compound & space group & theory & ΔHf [eV atom⁻¹] \\
\hline
Ti₄Mn₂CoSn & R-3m & r2SCAN & -0.21 \\
PtZn₃ & Pmmn & r2SCAN & -0.42 \\